First-principles data

r2SCAN run on (110) K₂LiGaAs₂ surface (#64), 14.4 Å thin film finished: surface energy = 0.46 J/m²
PBEsol run on PdZnIn4 (P4/mmm), (101) surface, 3.7 Å film finished: surface energy = 0.69 J/m²
PBEsol run on (101̄1) UHg₂ surface (#191), 9.8 Å thin film finished: surface energy = 1.04 J/m²
r2SCAN run on (110) Zr₄ZnIn surface (#12), 3.6 Å thin film finished: surface energy = 1.70 J/m²
r2SCAN+SOC run on (100) Hf₂TaNbGe₂ surface (#71), 5.7 Å thin film (remark: doubtful: it includes the strain energy of another functional's geometry) finished: surface energy = 2.45 J/m²
r2SCAN run on NiAgBi2 (P-3m1), (11-20) surface, 12.9 Å film finished: surface energy = 0.67 J/m²
SevenNet-0 (machine-learned potential) run on (001) Ni₆Cu₅Al surface (#71), 16.0 Å thin film finished: surface energy = 1.75 J/m²
r2SCAN run on (010) Sc₆Te₂Se surface (#12), 7.6 Å thin film finished: surface energy = 1.15 J/m²
PET-OMat-S (machine-learned potential) run on (010) InGaAlSb₃ surface (#38), 8.7 Å thin film finished: surface energy = 0.27 J/m²
PBEsol run on (110) Zr₂MnRh surface (#123), 6.8 Å thin film finished: surface energy = 2.19 J/m²
MACE-MPA-0 (machine-learned potential) run on (001) LiScSi₂O₆ clinopyroxene surface (#15), 10.1 Å thin film finished: surface energy = 1.25 J/m²
PET-OMAD-S (machine-learned potential) run on (112̄0) GaAl₃As₂Sb₂ surface (#156), 6.3 Å thin film finished: surface energy = 0.56 J/m²
MS2 run on (112̄0) Mg₂Pb₃S₃Se₂ surface (#160), 4.0 Å thin film (remark: doubtful: it includes the strain energy of another functional's geometry) finished: surface energy = 0.26 J/m²
PET-OMAD-S (machine-learned potential) run on Nb3VN4 (P3m1), (11-20) surface, 7.8 Å film finished: surface energy = 1.36 J/m²
HSE06 run on (100) RuPt₄Pd₃ surface (#139), 3.9 Å thin film (remark: doubtful: it includes the strain energy of another functional's geometry) finished: surface energy = 1.96 J/m²
HSE12s run on (110) MoNiCu₂ surface (#99), 7.3 Å thin film (remark: doubtful: it includes the strain energy of another functional's geometry) finished: surface energy = 2.01 J/m²